We ran r2SCAN+rVV10 on rescaled r2SCAN geometries on interstitial H in Nb2N (space group P-31m) (under 1 bar of H2, if no compound forms) (remark: not checked against measurements) and found that its base-10 logarithm of the solid solubility of hydrogen at 100 °C in atoms per matrix atom is -2.1, its base-10 logarithm of the solid solubility of hydrogen at 400 °C in atoms per matrix atom is -2.9 and its base-10 logarithm of the solid solubility of hydrogen at 800 °C in atoms per matrix atom is -3.2.
When the aqueous cleavage of the Si-O bond of Si(OH)F2-OSiH3 (a cluster model of SiO2) by HF2⁻ (6 further explicit waters, etchant at 1 mol/L, associative path) is calculated with LC-ωPBE-D3(BJ)/SMD//B3LYP-D4 (remark: this method missed its lab check), the ΔG‡(25 °C, largest rise from reactants or any earlier minimum, incl. off-path) is 34.6 kJ mol⁻¹ and the lg(k/s⁻¹) per bond from Eyring theory at 25 °C and c(etchant) = 1 mol/L is 6.7.
When an extra Mo atom in amorphous GeSe2 (charge +3, Fermi level at mid-gap, mean over cells' lowest sites) is calculated with DD-PBE0 on r2SCAN geometries (remark: not checked against measurements; a learned potential made the glass; the guest binds to a flaw of the glass in some cells; the glass settled further in some cells), the formation energy with μ_Mo set to the energy of an isolated Mo atom is -3.24 eV.
When Ru at the Cu(111)/Ti(0001) coincidence interface (site: most stable interstitial, area per solute: 0.66 nm², matched surface cells: 4:3, rotation: 30°, Ti strain: -0.6% and -0.6%) is calculated with r2SCAN (remark: not checked against measurements; an idealized interface, with no sites tried inside the Ti), the ΔE_seg (bulk Cu substitutional reference, negative = exothermic segregation) is 0.44 eV.
When an O atom (bonded to 1 In, 1 Ga and 2 Zn at 1.85 to 2.21 Å) in amorphous InGaZnO4 quenched at 3 K/ps (sample 1, generated by quenching, no defect introduced) is calculated with LAK on r2SCAN geometries (remark: such values missed their lab check; a learned potential made the glass), the ¹⁷O NMR quadrupolar coupling parameter C_Q is 3.10 MHz.
We ran PBEsol on wz-GaN:Ca,Zr with 8.33% Ca and 8.33% Zr as percentages of all cation sites (fully relaxed, single Ga40Ca4Zr4N48 SQS) (remark: not checked against measurements) and found that its static relative permittivity ε_r normal to c at constant strain is 11.22 and its ε_∥(0) for E ∥ c at fixed strain is 13.44.
When the gas-phase EI fragmentation pathway RhHCl2 + e⁻ → RhHCl + Cl⁺ + 2e⁻ is calculated with ωB97M-V//ωB97X-D3(BJ) (remark: not checked against measurements; a ground state's spin is unsure), the thermodynamic threshold (T = 0 K) is 15.83 eV.
When t-HfO2:Ca (P42/nmc) with 3.12% Ca on the cation sublattice and 1.56% charge-compensating V_O on the O sublattice (coherent with the (111) plane of the polar phase at -1% biaxial strain, in its own most stable orientation, one SQS supercell (Hf31CaO63)) is calculated with r2SCAN (remark: the same calculation in r2SCAN+rVV10 missed its lab check; the tetragonal cell is distorted, and is tetragonal only on average), the energy above the polar Pca2_1 film is 46.8 meV per formula unit.
When Mo(N(CH3)2)4 adsorbed on Mo(110) precovered with 3.4 C2H5 per nm² (lateral cell area: 1.75 nm²) is calculated with optB88-vdW//rev-vdW-DF2 (remark: the same calculation in rev-vdW-DF2 missed its lab check on clean surfaces), the adsorption energy (negative values indicate binding) is -2.62 eV.
We ran r2SCAN-D4//ωB97X-D3(BJ) on the gas-phase dissociative ionization e⁻ + RuO2(OH)2 → RuO(OH)2 + O⁺ + 2 e⁻ (remark: not checked against measurements; a ground state's spin is unsure) and found that its thermodynamic threshold (T = 0 K) is 18.29 eV.
When one Co atom on free-standing monolayer 1T-HfSe2 with one Se vacancy in the upper face (at the transition state for passing through) is calculated with r2SCAN+rVV10, the height above the mid-plane of the sheet is 0.32 Å, the Bader effective charge of Co, positive for electron loss is -0.29 e, the closest Co–Hf distance is 2.42 Å, the closest Co–Se distance is 2.62 Å and the deformation energy of the sheet is 0.24 eV.
When SrZrO3 perovskite (orthorhombic Pnma film, (001) epitaxy, isotropic in-plane strain +3%, pseudocubic axes b ≥ a) is calculated with PBEsol (remark: the same calculation in r2SCAN+rVV10 missed its lab check; r2SCAN+rVV10 missed a lab check of how strain shifts anatase's soft mode), the soft-mode frequency along the a axis is 88 1/cm, the polar soft-mode frequency ω_SM along b is 88 1/cm, the polar soft-mode frequency ω_SM along c is 112 1/cm, the fraction of the a-axis ionic permittivity due to the soft mode is 0.43, the fractional soft-mode contribution to ε_ion along b is 0.43 and the relative contribution of the soft mode to the lattice dielectric constant along c is 0.40.
We ran HSE06 on a gold substitutional on carbon in 3C-silicon carbide (space group F-43m, cubic) (charge state +3) (remark: from a small supercell, whose images affect the defect strongly) and found that its isotropic on-site force constant of Au is 16.3 eV/Å².
We ran HSE06 on r2SCAN+rVV10 geometries on charge-compensated Y/Gd co-doped polar orthorhombic HfO2 (Pca2_1) with Y on 3.12% and Gd on 3.12% of cation sites and vacancies on 1.56% of O sites (stress-free, single Hf30YGdO63 special quasirandom structure, lowest-barrier path found without constraints for polarization reversal in 32 formula units) (remark: 4f levels left out) and found that its calculated energy gap (at the transition state) is 5.0 eV.
When the surface reaction CH2C* → CHC* + H* on the Al-terminated γ-TiAl(110) surface is calculated with rev-vdW-DF2 (remark: this method missed its lab check), the activation barrier relative to the adsorbed reactant is 0.55 eV.
When the reaction NH3(g) → NH2* + H* (dissociative adsorption; NH2 goes to the Si adatom and H to the Si rest atom) at an adatom and the nearest rest atom (bare Si and bare Si) on clean Si(111)-2×2 with adatoms (lateral cell size 1.54 nm²) is calculated with HSE06-D3(BJ)//r2SCAN+rVV10 (remark: not checked against measurements; its electronic state is in doubt; the surface has already gained unpaired spins), the reactant adsorption energy (negative if bound) is -1.01 eV.